DFT results

Within PBEsol+SOC, Al4PAs3 (space group Amm2) (on the lattice of Ga4PAs3) is found to have a conduction-band effective mass of 0.30 m_0. double perovskite LiLa2TaO6 was studied in PBEsol, where its enthalpy of formation equals -3.2 eV per atom.